Simulation summary

## a Si dangling bond (backed by three Si) near the interface of HfSiO4 on Si(001), 0.7 Å into the Si from interface 1, the upper (001) face of Si against HfSiO4
HSE06 results
remark: one site in one model; this method failed its lab check
vertical CTL (+1 → 0) referenced to the Si VBM: 0.38 eV
lattice relaxation energy following the vertical +1 → 0 transition: 0.27 eV
ΔQ (+1/0): 2.9 amu^½ Å